crystal & space group & theory & average nearest-neighbor distance at the 6-coordinate Y site [Å] \\
\hline
monoclinic Y2SSe2 & #12 & r²SCAN & 2.829 \\
monoclinic ScYN2 & #10 & r²SCAN & 2.393 \\